According to LAK, trigonal BaSi₂ (r2SCAN structure) has a ρ₀λ product along a (constant mean free path approximation) of 29.9 ×10⁻¹⁶ Ω m², a product of bulk resistivity and electron mean free path for current along c, with constant mean free path of 38.9 ×10⁻¹⁶ Ω m² and a ρ×λ figure of merit (constant mean free path, from the isotropic average of the conductivity tensor) of 32.4 ×10⁻¹⁶ Ω m².
According to r²SCAN, an O atom (bonded to 1 Ga and 2 Zn at 1.87 to 1.91 Å) in low-density amorphous InGaZnO₄ (5.24 g/cm³) (defect-free, quenched sample 4) (remark: such values missed their lab check; a learned potential made the glass) has a NQCC C_Q for ¹⁷O of 5.06 MHz and an EFG asymmetry parameter η of 0.04.